{"formula": "polycrystalline CsCl-type IrAl line with an insulating liner 0.5 nm thick", "case": "aspect ratio of 2, T = 295 K, totally diffuse walls, grain length matching line width", "xc": "r2SCAN + a Boltzmann-Landauer line model", "remark": "not checked against measurements; some of the line model's inputs missed their lab checks; the comparison may favor copper; the functionals differ widely on the bulk resistivity; the grain boundaries' resistance may not be converged", "resistance normalized to a Cu line with a 2 nm liner at 10 nm trench width": 6.24, "resistance normalized to a Cu line with a 2 nm liner at 20 nm trench width": 8.46, "resistance normalized to a Cu line with a 2 nm liner at 50 nm trench width": 7.69}
{"formula": "polycrystalline C11b WSi2 interconnect line with a 1 nm nonconducting liner", "case": "aspect ratio of 2, T = 295 K, totally diffuse walls, grain length matching line width", "xc": "r2SCAN + a Boltzmann-Landauer line model", "remark": "not checked against measurements; some of the line model's inputs missed their lab checks; the comparison may favor copper; the grain boundaries' resistance may depend on the cell; the grain boundaries' resistance may not be converged; another form of a grain boundary would change it", "resistance normalized to a Cu line with a 2 nm liner at 10 nm trench width": 17.4, "resistance normalized to a Cu line with a 2 nm liner at 20 nm trench width": 20.5, "resistance normalized to a Cu line with a 2 nm liner at 50 nm trench width": 17.7}